First-principles data

Formula, Symmetry, Method, Result
Lu2PbAt2, P-3m1, r²SCAN+rVV10 shifted to the HSE06 gap, calculated absorption onset relative to the band gap 0.73 eV; direct-transition absorption onset at α = 10 × 10⁴ cm⁻¹ 1.20 eV; theoretical maximum power conversion efficiency of a 0.5 μm thick solar cell from direct absorption 6.0 %
La2CuCoO6, R-3, r²SCAN+U shifted to the HSE06 gap, calculated absorption onset relative to the band gap 0.51 eV; direct-transition absorption onset at α = 10 × 10⁴ cm⁻¹ 2.20 eV; α at 589 nm (direct transitions only) 0.00 per μm; theoretical maximum power conversion efficiency of a 0.5 μm thick solar cell from direct absorption 14.4 %